{"formula": "Cd2Mg2Te3Se", "sg": "C2", "case": "-1.5% (001) biaxial strain", "xc": "PBEsol", "conduction-band effective mass [m0]": 0.13}
{"formula": "VBiPb2O6", "sg": "Amm2", "xc": "PBE", "conduction-band effective mass [m0]": 0.75}
{"formula": "GeSSe", "sg": "I212121", "xc": "LDA", "remark": "doubtful: it relaxed to a cell whose proportions differ from the given one's by over 8%", "conduction-band effective mass [m0]": 0.41}
{"formula": "KSbS2", "sg": "C2/c", "xc": "r2SCAN", "conduction-band effective mass [m0]": 0.49}